DFT results

crystal & space group & system & method & magnetic moment per atom [Bohr magnetons per atom] \\
\hline
Co3Zn & R-3m & (11-20) surface, 6.3 Å film & DFT-HSE06 & 1.44 \\